DFT results

crystal, space group, case, functional, V/N [Å3/atom]
trigonal tantalum tungsten molybdenum sulfide (TaWMo2S8), "P3m1, no. 156", (0001) plane strained biaxially by +1.5%, rVV10, 19.4